DFT results

Ta at the Σ3 (112)[1-10] CTB in BCC W, W-site substitution, solute areal density 1.36 nm⁻² by LAK + Landauer transport (remark: the same calculation in r2SCAN missed its lab check on pure metals' clean boundaries; the solute hardly binds there; the solute's site lies off the boundary plane; may not be converged) => specific resistance added to the clean boundary's 0.060 fΩ m², specific resistance 1.16 fΩ m², mean electron reflection probability 46.0 %, Landauer conductance per area 0.3951 ×10¹⁵ S/m²